Computed values

Task: estimate the HSE06//r2SCAN+rVV10 result for a rearranged model of free-OH-bearing amorphous SiO2 with HCl adsorbed at an areal density of 4.1 nm⁻² (in-plane supercell area: 1.45 nm2) (remark: a rebuilt layer, which a real surface needn't reach; one patch of a glass that a learned potential made).
Answer: valence band maximum of the slab's upper half relative to vacuum -9.02 eV and lowest unoccupied eigenvalue of the upper half of the slab, aligned to the vacuum level -1.88 eV